MoO2S2W (space group P-6m2), (0001) biaxial strain ε∥ = -1%, ordered-cell indexing by DFT (r2SCAN) => DOS within ~0.4 eV of EF 0.130 states/eV per atom
Zr2InC MAX phase (space group P63/mmc), Zn substituting for In, 1 in 8 by DFT (r2SCAN) => DOS within ~0.4 eV of EF 0.348 states/eV per atom
Co3Cu (space group P-6m2), nickel-on-cobalt substitution (next to 12 Co), dopant: Ni, 16.7% by DFT (PBEsol) => DOS within ~0.4 eV of EF 0.999 states/eV per atom, spin polarization ratio near the Fermi energy -59.66 %, M_tot per cell 8.595 Bohr magnetons, maximum site-projected spin moment 1.644 Bohr magnetons
PdPt3Si4 (space group Pmc21), gallium-on-platinum substitution (site 1 of 3), dopant: Ga, 8.33% by DFT (LDA) => DOS within ~0.4 eV of EF 0.293 states/eV per atom